DFT results

- ScTiSnN in P-3m1: r2SCAN+SOC computed bandgap energy 0.00 eV
- SnCdPAs in I2₁2₁2₁: rev-vdW-DF2 computed bandgap energy 0.00 eV
- Ge₅SnS₅Te in P3m1, -1.2% biaxial strain in the (0001) plane: PBE0-1/3 (remark: doubtful: the k-points may have missed a band edge, or a crossing of bands) computed bandgap energy 1.27 eV
- LuKO₂ in P6₃/mmc: hybrid DFT (HSE06) computed bandgap energy 5.41 eV
- CdK₄As₂ in R-3m, at 2 GPa: DFT (PBEsol) computed bandgap energy 0.83 eV
- Al₂In₃As₄Sb in Imm2: MS0 computed bandgap energy 0.53 eV
- HgGaNiCo in Pmmm: hybrid DFT (HSE06) computed bandgap energy 0.00 eV
- Hg₄MgS₃Te₂ in R3m: B3PW91 computed bandgap energy 0.00 eV
- Ta2Ru3In in P4/mmm: DFT (LDA) computed bandgap energy 0.00 eV
- GaIn₃P₃As in Amm2: hybrid DFT (HSE06) computed bandgap energy 1.19 eV
- Ti₃VSi₂Ge₂ in Pm: DFT (LDA) computed bandgap energy 0.00 eV
- Zn₄Ag₃Rh in P4/mmm: DFT (LDA) computed bandgap energy 0.00 eV